Calculated properties

crystal, case, functional, potential energy increase ΔU with respect to the ideal lattice after 293.91 fs [eV]
Si3N4 (trisilicon tetranitride), "knocked-on nitrogen atom, β-Si3N4 lattice, site on a triad axis, 3-fold coordinated by Si, cell size 182 atoms, temperature 0 K, knock-on misaligned from [11-20] by ca. 3° and aimed 22° off a bonded neighbour, N atom at a lateral offset of 0.2 Å and a forward distance of 4.8 Å, one event with 32.6 eV imparted to the struck atom", r2SCAN molecular dynamics, 15.69